First-principles data

DFT-r2SCAN run on Sr₅GeSi₂ (I4/mcm) finished: real part of the dielectric constant at a wavelength of 633 nm = 14, Im(ε) at 633 nm = 12
DFT-r2SCAN run on CuPdNb (I4mm) finished: real part of the dielectric constant at a wavelength of 633 nm = -13, Im(ε) at 633 nm = 21
DFT-r2SCAN run on MoTa₃ (Pmma) finished: real part of the dielectric constant at a wavelength of 633 nm = -2.3, Im(ε) at 633 nm = 16
DFT-r2SCAN run on Ga₂NiMgBa (P4/mmm) finished: real part of the dielectric constant at a wavelength of 633 nm = 6.0, Im(ε) at 633 nm = 27
DFT-r2SCAN run on Y2RhAuC (P4/mmm) finished: real part of the dielectric constant at a wavelength of 633 nm = 1.9, Im(ε) at 633 nm = 14
r2SCAN+rVV10 run on YLa₃Ca₃S₈ (R3̄m) finished: real part of the dielectric constant at a wavelength of 633 nm = 3.5, Im(ε) at 633 nm = 1.2
DFT-r2SCAN run on Y₃SiSe₂ (Immm) finished: real part of the dielectric constant at a wavelength of 633 nm = 6.5, Im(ε) at 633 nm = 7.5
DFT-r2SCAN run on CaZr5N6 (C2/m) finished: real part of the dielectric constant at a wavelength of 633 nm = -8.0, Im(ε) at 633 nm = 1.8
DFT-r2SCAN run on InPd₈Nb₂ (C2/m) finished: real part of the dielectric constant at a wavelength of 633 nm = 0.67, Im(ε) at 633 nm = 26
DFT-r2SCAN run on Au₆AgSr₂Ge (C2/m) finished: real part of the dielectric constant at a wavelength of 633 nm = -11, Im(ε) at 633 nm = 16
DFT-r2SCAN run on Rh₃Ti₂ (I4/mmm) finished: real part of the dielectric constant at a wavelength of 633 nm = 12, Im(ε) at 633 nm = 18
DFT-r2SCAN run on Al₃Ba₃Si₂ (Cmcm) finished: real part of the dielectric constant at a wavelength of 633 nm = 5.6, Im(ε) at 633 nm = 14
DFT-r2SCAN run on Al₄IrRh (C2/m) finished: real part of the dielectric constant at a wavelength of 633 nm = 15, Im(ε) at 633 nm = 12
DFT-r2SCAN run on GaRuZrSc (P4mm) finished: real part of the dielectric constant at a wavelength of 633 nm = 3.7, Im(ε) at 633 nm = 30
DFT-r2SCAN run on CaNi2Al2 (P4/nmm) finished: real part of the dielectric constant at a wavelength of 633 nm = -9.6, Im(ε) at 633 nm = 16
DFT-r2SCAN run on La2Pd5Si (I4mm) finished: real part of the dielectric constant at a wavelength of 633 nm = -3.4, Im(ε) at 633 nm = 15